Simulation summary

[r²SCAN + T-matrix and Boltzmann transport] monoclinic HfO2, F atom occupying an O lattice site (F(O)), orientation average for 1×10²⁰ defects per cm³ of charge -1 on 3-coordinated O sites, excluding phonon scattering by free carriers (remark: this method missed its lab check on dopants that give free carriers; the defect's scattering is probably a little low; the change in the bonds probably reaches beyond the atoms calculated; the host's anharmonic force constants fit less well than usual; sensitive to a small gap between the defect's levels): phonon thermal conductivity kph at 300 K for a Casimir length of 20 nm = 4.76 W m⁻¹ K⁻¹, phonon thermal conductivity kph at 300 K for a Casimir length of 100 nm = 7.18 W m⁻¹ K⁻¹, phonon thermal conductivity kph at 300 K for a Casimir length of 1000 nm = 9.94 W m⁻¹ K⁻¹
[r²SCAN + T-matrix and Boltzmann transport] α-Ge, Y on a lattice site (Y(Ge)), 1E20 defects/cm3 of charge +1, Y relaxes away from the ideal site, phonon scattering by carriers not included (remark: this method missed its lab check on dopants that give free carriers; rough, as an atom is too loosely held to be harmonic; sensitive to a small gap between the defect's levels): lattice thermal conductivity κL at 300 K in the mass-only approximation for defect scattering = 59.2 W m⁻¹ K⁻¹, κL (300 K, defect IFC perturbation only) = 22.2 W m⁻¹ K⁻¹
[r²SCAN + T-matrix and Boltzmann transport] wurtzite ZnO, V_O, uncharged defects, mean over crystal directions (remark: this method missed its lab check; a lower structure may have been missed; this charge state may not be the stable one): lattice thermal conductivity (LTC) with 1 × 10^17 defects/cm^3 at T = 300 K = 48.1 W m⁻¹ K⁻¹, lattice thermal conductivity κL (300 K, 1e18 defects/cm³) = 47.8 W m⁻¹ K⁻¹, lattice thermal conductivity at 300 K for a defect concentration of 1 × 10¹⁹ cm⁻³ = 45.3 W m⁻¹ K⁻¹, lattice thermal conductivity (LTC) with 1 × 10^20 defects/cm^3 at T = 300 K = 33.4 W m⁻¹ K⁻¹, κph (T = 300 K, n_def = 1 × 10²¹ cm⁻³) = 15.0 W m⁻¹ K⁻¹
[PBEsol (partly with r²SCAN force constants) + T-matrix and Boltzmann transport] 2H-AlN, Zn in an interstitial position (Zn(i)), 1 × 10²⁰ neutral defects per cubic centimeter (remark: the same calculation in r2SCAN missed its lab check): κ_lat perpendicular to c at 300 K = 107 W m⁻¹ K⁻¹, phonon thermal conductivity parallel to the c-axis at T = 300 K = 95.8 W m⁻¹ K⁻¹